- reaction Rh(EtCp)(cod)* → Rh(EtCp)* + cod* on Rh(211) precovered with 1.1 (EtCp) per nm², 1.78 nm² cell, cod: 1,5-cyclooctadiene: RPBE//rev-vdW-DF2 (remark: DFT didn't follow the whole path) E_a,app (from the gas-phase reactant) 1.49 eV
- RuO4* dissociation to RuO3* + O* on the Ru/Si termination of CsCl-type RuSi(110), Cl-precovered at 6.2 nm⁻², 0.97 nm² cell: optB88-vdW//rev-vdW-DF2 (remark: the same calculation in rev-vdW-DF2 missed its lab check on clean surfaces' barriers; the saddle has no imaginary mode on a rigid slab; the surface itself rearranges; the layer rearranges into a higher form than its reference, and a lower one may exist; the search may have missed a lower arrangement of the layer) E_a,app (from the gas-phase reactant) -4.37 eV, ΔΔE_TS (covered − clean, each vs. gas phase) -0.18 eV
- reaction Ir(MeCp)(cod)* → Ir(cyclo[CCH2CH2CHCHCH2CH2CH])(MeCp)* + H* on Ir(111) precovered with 3.7 N per nm², 1.61 nm² cell, cod: 1,5-cyclooctadiene: RPBE//rev-vdW-DF2 (remark: any barrier to entering the layer is left out) E_a,app (from the gas-phase reactant) 1.35 eV
- the reaction CoCp(CO)2* → Co(cyclo[CCHCHCHCH])(CO)2* + H* on Co/Si-terminated CoSi(100) precovered with 1.9 (Cp) per nm², 1.56 nm² cell: rev-vdW-DF2 (remark: this method missed its lab check on clean surfaces' barriers) E_a,app (from the gas-phase reactant) -1.66 eV, ΔΔE_TS (covered − clean, each vs. gas phase) 0.45 eV
- SiBrI3* dissociation to SiBrI2* + I* over Si-terminated HfSi(210) (lattice constants b < c < a): rev-vdW-DF2 (remark: this method missed its lab check; it probably has a faster way to split; a reactant or product has no intact minimum) E_a,app (from the gas-phase reactant) -3.52 eV
- the reaction CH3OH* → CH2OH* + H* on Mo(110) precovered with 5.3 Cl per nm², 1.12 nm² cell: RPBE//rev-vdW-DF2 (remark: the barrier may be too high, as the path starts above the reactants' lowest state; any barrier to entering the layer is left out) E_a,app (from the gas-phase reactant) 1.17 eV
- reaction Ru(dmpd)2* → Ru(CH3C(CH2)CHC(CH2)CH2)(dmpd)* + H* on Ru(10-15) precovered with 1.2 dmpd per nm², 1.69 nm² cell, dmpd: 2,4-dimethylpentadienyl: optB88-vdW//rev-vdW-DF2 (remark: the same calculation in rev-vdW-DF2 missed its lab check on clean surfaces' barriers) E_a,app (from the gas-phase reactant) -2.76 eV
- reaction Al(CH3)2Cl* → Al(CH3)Cl* + CH3* on Al/Ir-terminated IrAl(110) precovered with 9.8 F per nm², 1.02 nm² cell: rev-vdW-DF2 (remark: this method missed its lab check on clean surfaces' barriers; the layer has a lower arrangement that the search missed; the barrier may be too high, as the path starts above the reactants' lowest state; the saddle has no imaginary mode on a rigid slab; the surface itself rearranges; the layer rearranges into a higher form than its reference, and a lower one may exist; the search may have missed a lower arrangement of the layer; may include a further rebuilding of the surface; an earlier saddle may be higher; further bonds break past the saddle) E_a,app (from the gas-phase reactant) -2.05 eV
- dissociation of adsorbed Al(CH3)2Cl into Al(CH3)2* and Cl* on Al-terminated Al3Ti(110) bearing 8.6 CH3 per nm², 1.4 nm² cell: r²SCAN+rVV10//rev-vdW-DF2 (remark: the same calculation in rev-vdW-DF2 missed its lab check on clean surfaces' barriers; the layer has a lower arrangement that the search missed; the saddle has no imaginary mode on a rigid slab; the surface itself rearranges; the layer rearranges into a lower form than its reference; the layer is metastable; a reactant or product has no intact minimum) E_a,app (from the gas-phase reactant) 2.21 eV
- reaction AlI3* → AlI2* + I* on Al-terminated θ-CuAl2(001) precovered with 15.7 Al per nm², 1.46 nm² cell: rev-vdW-DF2 (remark: this method missed its lab check on clean surfaces' barriers) E_a,app (from the gas-phase reactant) -1.83 eV
- dissociation of adsorbed SiH2I2 into SiH2I* and I* on Si-terminated NbSi2(10-12) bearing 7.8 CH3 per nm², 1.53 nm² cell: RPBE//rev-vdW-DF2 (remark: the saddle has no imaginary mode on a rigid slab; the surface itself rearranges; the layer rearranges into a higher form than its reference, and a lower one may exist; may include a further rebuilding of the surface; any barrier to entering the layer is left out; an earlier saddle may be higher) E_a,app (from the gas-phase reactant) 2.32 eV
- the reaction Co(Me-amd)2* → Co(Me-amd)* + Me-amd* on Si-terminated CoSi2(111) precovered with 8.1 Cl per nm², 1.49 nm² cell, Me-amd: N,N'-dimethylacetamidinate: rev-vdW-DF2 (remark: this method missed its lab check on clean surfaces' barriers; the surface itself rearranges; the layer rearranges into a higher form than its reference, and a lower one may exist; only an estimate, as no saddle converged) E_a,app (from the gas-phase reactant) 1.26 eV
- the reaction SiH2I2* → SiH2I* + I* on Si-terminated tetragonal WSi2(112) precovered with 6.4 Br per nm², 1.24 nm² cell: RPBE//rev-vdW-DF2 (remark: the layer has a lower arrangement that the search missed; the surface itself rearranges; the layer rearranges into a higher form than its reference, and a lower one may exist) E_a,app (from the gas-phase reactant) 3.20 eV
- reaction Ti(N(CH3)2)2Cl2* → Ti(N(CH3)2)2Cl* + Cl* on Al-terminated γ-TiAl(110) precovered with 6.6 H per nm², 1.37 nm² cell: rev-vdW-DF2 (remark: this method missed its lab check on clean surfaces' barriers; counts from the reactant's rearranged layer) E_a,app (from the gas-phase reactant) -2.04 eV, ΔΔE_TS (covered − clean, each vs. gas phase) -0.28 eV
- dissociation of adsorbed SiH2Cl2 into SiH2Cl* and Cl* on Si-terminated NiSi2(111) bearing 7.8 CO per nm², 1.15 nm² cell: RPBE//rev-vdW-DF2 (remark: the layer has a lower arrangement that the search missed; counts from the reactant's rearranged layer; the top may be too high, as its layer is in a higher form than the reactant's; the layer is metastable) E_a,app (from the gas-phase reactant) 1.04 eV, ΔΔE_TS (covered − clean, each vs. gas phase) 0.00 eV
- reaction SiH3N(CH3)2* → N(CH3)2* + SiH3* on Si-terminated Mo3Si(110) precovered with 3.7 N(CH3)2 per nm², 1.35 nm² cell: RPBE//rev-vdW-DF2 (remark: the layer rearranges into a higher form than its reference, and a lower one may exist; the search may have missed a lower arrangement of the layer; any barrier to entering the layer is left out) E_a,app (from the gas-phase reactant) 1.73 eV
- MoOCl4(ads) → MoOCl3(ads) + Cl(ads) on tetragonal MoSi2(112) (Si termination, Cl precoverage 6.5 nm⁻²), 1.24 nm² cell: rev-vdW-DF2 (remark: this method missed its lab check on clean surfaces' barriers; the saddle has no imaginary mode on a rigid slab; the surface itself rearranges; the layer rearranges into a higher form than its reference, and a lower one may exist; may include a further rebuilding of the surface; any barrier to entering the layer is left out) E_a,app (from the gas-phase reactant) -0.48 eV
- dissociation of adsorbed RuH2(PF3)4 into adsorbed RuH2(PF3)3 and PF3 on Al-terminated RuAl(100) with 13.6 preadsorbed H atoms per nm², 1.61 nm² cell: rev-vdW-DF2 (remark: this method missed its lab check on clean surfaces' barriers; any barrier to entering the layer is left out; only an estimate, as no saddle converged) E_a,app (from the gas-phase reactant) -0.90 eV
- the reaction AlH3(N(CH3)3)* → AlH3* + N(CH3)3* on Al/Ni-terminated NiAl(110) precovered with 2.4 dmap per nm², 1.64 nm² cell, dmap: 1-dimethylamino-2-propoxide: r²SCAN+rVV10//rev-vdW-DF2 (remark: the same calculation in rev-vdW-DF2 missed its lab check on clean surfaces' barriers; the layer has a lower arrangement that the search missed; the barrier may be far too high, as the path may not begin at the reactant's lowest pose; any barrier to entering the layer is left out) E_a,app (from the gas-phase reactant) -1.31 eV
- reaction Al(CH3CH(CH2)CH3)3* → Al(CH3CH(CH2)CH3)2* + CH3CH(CH2)CH3* on Al/Sc-terminated Al3Sc(111) precovered with 5.4 I per nm², 2.03 nm² cell: rev-vdW-DF2 (remark: this method missed its lab check on clean surfaces' barriers; the saddle has no imaginary mode on a rigid slab; any barrier to entering the layer is left out) E_a,app (from the gas-phase reactant) 0.11 eV